{"formula": "ZrRu2In", "sg": "Fm-3m", "xc": "DFT-PBEsol", "remark": "doubtful: two programs disagree under PBEsol", "electron-phonon coupling constant λ": 0.420}